Computed values

With r2SCAN + T-matrix and Boltzmann transport, we obtain for a copper interstitial in alpha-gallium oxide (charge state +1, free-carrier scattering neglected, directionally averaged) (remark: this method missed its lab check on dopants that give free carriers; the defect's scattering is probably a little low; rough, as an atom is too loosely held to be harmonic) a 300 K lattice thermal conductivity at a defect density of 1E17 cm-3 of 16.3 W m⁻¹ K⁻¹, a 300 K lattice thermal conductivity at a defect density of 1E18 cm-3 of 16.3 W m⁻¹ K⁻¹, a 300 K lattice thermal conductivity at a defect density of 1E19 cm-3 of 15.9 W m⁻¹ K⁻¹, a κL at 300 K with 1 × 10²⁰ defects/cm³ of 13.5 W m⁻¹ K⁻¹ and a lattice thermal conductivity at 300 K for a defect concentration of 1 × 10²¹ cm⁻³ of 7.67 W m⁻¹ K⁻¹. Calculations on a substitutional molybdenum impurity in diamond (carbon) (1×10²⁰ cm⁻³ defects in the +2 charge state, Mo displaced from the lattice site on relaxation, without phonon–carrier scattering) with PBEsol (partly with r2SCAN force constants) + T-matrix and Boltzmann transport (remark: the same calculation in r2SCAN missed its lab check on dopants that give free carriers; from a small supercell, whose images affect the defect strongly) yield a κ_lat at 300 K with the defects modeled as pure mass disorder of 557 W m⁻¹ K⁻¹ and a phonon thermal conductivity at 300 K with defect-induced force-constant changes but no mass difference of 698 W m⁻¹ K⁻¹. With r2SCAN + T-matrix and Boltzmann transport, we obtain for carbon incorporated on the nitrogen sublattice in aluminum nitride (q = +5, C relaxed off-site to a vacancy–interstitial-like geometry, no electron–phonon scattering, defect density 1e20 cm⁻³, isotropic average) (remark: this method missed its lab check on dopants that give free carriers) a κ_lat at 300 K with the defects modeled as pure mass disorder of 343 W m⁻¹ K⁻¹. Calculations on Cd on C's site in 4H-SiC [P63mc] (4H polytype, hexagonal (h) C site, neutral, 2 unpaired electrons, averaged over directions) with PBEsol (partly with r2SCAN force constants) + T-matrix and Boltzmann transport (remark: the same calculation in r2SCAN missed its lab check; leaves out scattering by the defect's spin or reorientation; rough, as it's largely extrapolated to long waves; from a small supercell, whose images affect the defect strongly) yield a lattice thermal conductivity at 300 K for a defect concentration of 1 × 10²¹ cm⁻³ of 32.7 W m⁻¹ K⁻¹. With PBEsol (partly with r2SCAN force constants) + T-matrix and Boltzmann transport, we obtain for magnesium incorporated on the zinc sublattice in indium gallium zinc oxide [R3m] (ordered structure, neutral charge state, defect concentration 1×10²⁰ cm⁻³) (remark: the same calculation in r2SCAN missed its lab check; the real, disordered material conducts heat much less well) a κph(300 K) along c of 16.3 W m⁻¹ K⁻¹. With HSE06 (partly with r2SCAN force constants) + T-matrix and Boltzmann transport, we obtain for an arsenic interstitial in monoclinic hafnium oxide (charge state +3, free-carrier scattering neglected, defect concentration 1 × 10²⁰ cm⁻³, directionally averaged) (remark: the same calculation in r2SCAN missed its lab check on dopants that give free carriers; the defect's scattering is probably a little low; the host's anharmonic force constants fit less well than usual) a phonon thermal conductivity at 300 K with mean free paths limited to 20 nm by boundary scattering of 4.18 W m⁻¹ K⁻¹, a phonon thermal conductivity at 300 K with mean free paths limited to 100 nm by boundary scattering of 6.05 W m⁻¹ K⁻¹ and a phonon thermal conductivity at 300 K with mean free paths limited to 1000 nm by boundary scattering of 8.36 W m⁻¹ K⁻¹. Calculations on selenium incorporated on the oxygen sublattice in c-indium oxide (1E20 defects/cm3 of charge +4, Se shifted off its lattice site (interstitial-like, adjacent vacancy), phonon scattering by carriers not included) with r2SCAN + T-matrix and Boltzmann transport (remark: this method missed its lab check on dopants that give free carriers; the defect's scattering is probably a little low) yield a phonon thermal conductivity at 300 K with defect-induced force-constant changes but no mass difference of 7.66 W m⁻¹ K⁻¹. Calculations on a boron interstitial in silicon (defects of charge -1 at 1 × 10²⁰ cm⁻³, no scattering by free electrons or holes) with HSE06 (partly with r2SCAN force constants) + T-matrix and Boltzmann transport (remark: the same calculation in r2SCAN missed its lab check on dopants that give free carriers; rough, as its electronic state depends on the k-points) yield a phonon thermal conductivity at 300 K with mean free paths limited to 20 nm by boundary scattering of 12.6 W m⁻¹ K⁻¹, a phonon thermal conductivity at 300 K with mean free paths limited to 100 nm by boundary scattering of 23.2 W m⁻¹ K⁻¹ and a phonon thermal conductivity at 300 K with mean free paths limited to 1000 nm by boundary scattering of 36.9 W m⁻¹ K⁻¹. Calculations on copper incorporated on the gallium sublattice in gallium nitride (neutral charge state, spin moment 2 μB, defect density 1×10²⁰ cm⁻³, orientationally averaged) with HSE06 (partly with r2SCAN force constants) + T-matrix and Boltzmann transport (remark: the same calculation in r2SCAN missed its lab check; leaves out scattering by the defect's spin or reorientation; rough, as its electronic state depends on the k-points) yield a κ_lat at 300 K with the defects modeled as pure mass disorder of 235 W m⁻¹ K⁻¹ and a phonon thermal conductivity at 300 K with defect-induced force-constant changes but no mass difference of 106 W m⁻¹ K⁻¹. With HSE06 (partly with r2SCAN force constants) + T-matrix and Boltzmann transport, we obtain for iron incorporated on the silicon sublattice in zincblende Ge0.5Si0.5 (ordered approximant, q = -2 defect with 4 unpaired e⁻, 1E20 defects/cc, free-carrier scattering not included) (remark: the same calculation in r2SCAN missed its lab check on dopants that give free carriers; leaves out scattering by the defect's spin or reorientation; the real, disordered material conducts heat much less well) a phonon thermal conductivity at 300 K with mean free paths limited to 20 nm by boundary scattering of 7.52 W m⁻¹ K⁻¹, a phonon thermal conductivity at 300 K with mean free paths limited to 100 nm by boundary scattering of 14.8 W m⁻¹ K⁻¹ and a phonon thermal conductivity at 300 K with mean free paths limited to 1000 nm by boundary scattering of 25.8 W m⁻¹ K⁻¹. With r2SCAN + T-matrix and Boltzmann transport, we obtain for Ga on Zn's site in ZnTe [F-43m] (charge +1, no free-carrier scattering, 1e20 defects/cm³) (remark: this method missed its lab check on dopants that give free carriers; the defect's scattering is probably a little low) a phonon thermal conductivity at 300 K with defect-induced force-constant changes but no mass difference of 17.1 W m⁻¹ K⁻¹. With r2SCAN + T-matrix and Boltzmann transport, we obtain for an iron interstitial in cassiterite (tin dioxide) (1 × 10^20 defects per cm^3, each with charge +2 and 4 unpaired electrons, no scattering by free carriers, mean over crystal directions) (remark: this method missed its lab check on dopants that give free carriers; the defect's scattering is probably a little low; leaves out scattering by the defect's spin or reorientation) a LTC at 300 K with the defect modelled as massless and altering only the interatomic force constants of 31.7 W m⁻¹ K⁻¹.